transition-state theory on r²SCAN+rVV10 run on bare Mo(110) surface, MoCl5 adsorbed on a full inhibitor layer of isopropanol (bound by iPrOH → C3H7O* + ½ H2; 3.9 per nm²), lateral cell area: 1.54 nm² (remark: not checked against measurements; the inhibitors move aside, over an unknown barrier; with estimated vibrations) finished: molecular desorption activation energy from the local Arrhenius slope at 400 °C = 4.82 eV, lg(A/s⁻¹) for desorption of the undissociated molecule, T = 400 °C = 18.1, log10 of the first-order rate constant for molecular desorption in s⁻¹ at 250 °C = -28.4, log10 of the first-order rate constant for molecular desorption in s⁻¹ at 400 °C = -18.1, log10 of the first-order rate constant for molecular desorption in s⁻¹ at 550 °C = -11.5
TASK on r²SCAN geometries run on InGaZnO4 (R3m) with Si on 4% of the In sites (4.9×10²⁰ cm⁻³), crystal with Ga and Zn in separate layers, periodic array of neutral dopants, at the undoped r2SCAN lattice, no spin-orbit coupling (remark: not checked against measurements) finished: number of free electrons per dopant atom = 1
r²SCAN+rVV10//rev-vdW-DF2 run on reaction Ir(Me-amd)(CO)* → Ir(Me-amd)* + CO* on Al/Ir-terminated IrAl(110), Me-amd: N,N'-dimethylacetamidinate (remark: this method puts whole depositions too far uphill) finished: reaction energy with each species adsorbed separately = 0.56 eV
scalar-relativistic LDA run on neutral Al atom interacting with a neutral S atom in vacuum, lowest-energy state found, with respect to the isolated atoms (remark: not checked against measurements) finished: pair potential V(r) at r = 0.125 Å = 10549.0 eV, pair potential V(r) at r = 0.15 Å = 7741.1 eV, pair potential V(r) at r = 0.2 Å = 4509.8 eV, pair potential V(r) at r = 0.25 Å = 2830.7 eV, pair potential V(r) at r = 0.3 Å = 1897.2 eV, pair potential V(r) at r = 0.35 Å = 1348.3 eV
r2SCAN run on zinc blende Al0.67Sc0.33N with Gd on 16.7% of the cation sites, stress-free, one quasi-random Al24Sc16Gd8N48 cell (remark: not checked against measurements) finished: ΔE relative to wurtzite = 143.8 meV per formula unit
r²SCAN+rVV10//rev-vdW-DF2 run on Co(CH3C(O)CHC(CH2)O)(acac)(ads) → Co(acac)(ads) + CH3C(O)CHC(CH2)O(ads) on Co(0001), acac: acetylacetonate (remark: this method puts whole depositions too far uphill; its magnetic state may differ from rev-vdW-DF2's) finished: reaction energy with each species adsorbed separately = 0.27 eV
HISS run on monoclinic HfO₂ [P2₁/c], P dopant on an O site (PO), O site with 4 Hf ligands, mean bond length 2.20 Å, net spin moment 0 μB when the charge is +3 and 1 μB when it is +2, metastable geometry at charge +2 (remark: it has rearranged away from the named sites; one charge is never the lowest (negative U); such values missed their lab check) finished: vertical emission energy for radiative electron capture at charge state +3 = 0.28 eV, E_abs for electron photoemission to the conduction band from q = +2 (vertical) = 2.68 eV
PW6B95-D3(BJ)//ωB97X-D3(BJ) run on abstraction reaction MoF₅ + CH₃ → MoF₄ + CH₃F in the gas phase (remark: the same calculation in ωB97M-V missed its lab check on transition metals' reaction enthalpies) finished: enthalpy of reaction at 298 K = -82.8 kJ mol⁻¹
r²SCAN+rVV10 run on 1,3-dimethylimidazol-2-ylidene adsorbed on TiN(111), with a full layer of O in the places of the next N, adsorbed without dissociation, 1.08/nm² (remark: an idealized termination; a bond of the surface opens) finished: Bader net charge on the adsorbed molecule or its fragments = 0.23 e, ΔΦ = -3.18 eV
PBEsol run on perovskite-type SrTiO₃ in which gallium replaces 1 of the titanium atoms and fluorine replaces 1 of the oxygen atoms in 4 formula units, most stable of the arrangements considered, mechanically free, symmetry Pm, pseudocubic a, b, c from shortest to longest (remark: the same calculation in PBEsol on the r2SCAN+rVV10 structure missed its lab check) finished: optical relative permittivity parallel to a = 5.45, high-frequency dielectric constant along b = 5.41, high-frequency dielectric constant along c = 5.02
HSE06 on r²SCAN geometries run on amorphous indium gallium zinc oxide with an atomic ratio of In:Ga:Zn = 1:1:4, O atom (bonded to 2 In and 1 Zn; 3.76 Å from the defect) at interstitial H (charge -1; as a hydroxyl; nearest metals Zn at 2.2 Å, Zn at 2.3 Å, In at 2.5 Å, Zn at 2.7 Å and Zn at 2.9 Å) (remark: such values missed their lab check; a learned potential made the glass; metals trap two of the electrons, and in HSE06 such forms are almost never as stable as charge +1; includes a lasting rearrangement of the glass) finished: ¹⁷O quadrupole coupling C_Q (eQV_zz/h) = 4.72 MHz
ωB97M-V//ωB97X-D3(BJ) run on the gas-phase dissociative electron attachment e⁻ + GeMe3(NHtBu) → GeMe3 + NHtBu⁻ (remark: not checked against measurements) finished: thermochemical threshold at 0 K = 2.79 eV